DFT results

compound, case, functional, remark, interatomic distance between bonded W and H atoms [Å], length of the shortest tungsten–tungsten bond [Å], longest W–W bond [Å], substrate–adsorbate bond distance d(W–C) [Å]
pristine tungsten (110) substrate, "surface W atom (bonded to H and 10 W, and to C of the adsorbate; level with the adsorbate-free surface's top heavy atom) beside the adsorbed product of the step AlMe3 → AlMe2* + Me*, surface coverage 0.88 nm⁻²", r²SCAN+rVV10, the product may have lower forms, 2.21, 2.67, 3.21, 2.42